When monoclinic La2Sn2S3OCl2 (No. 6) is calculated with HSE06 hybrid DFT, the atomic volume is 29.9 Å3/atom.
We ran MS-B86bl on tetragonal IrAgCu6 (No. 123) and found that its computed E_g is 0.00 eV.